Simulation summary

We ran r2SCAN molecular dynamics on the recoil ejection of H2O from the surface of hydroxylated m-HfO2(-111) (terminal OH: 2.3 nm⁻², bridging OH: 2.3 nm⁻²) plus 0.8 nm⁻² HCl (1.31 nm² cell, 0 K, one simulation of a 1.709 eV kick along the outward normal to the whole H2O unit, which is anchored by 1 O-Hf bond and whose O sits 0.59 Å below the top atom) (remark: may be off, as the trajectory didn't conserve energy well) and found that its E_k of H2O normal to the surface (t = 13.3 fs) is 1.23 eV, its E_k of H2O normal to the surface (t = 28.3 fs) is 0.79 eV, its E_k of H2O normal to the surface (t = 47.8 fs) is 0.52 eV, its E_k of H2O normal to the surface (t = 70.3 fs) is 0.37 eV and its E_k of H2O normal to the surface (t = 97.3 fs) is 0.30 eV.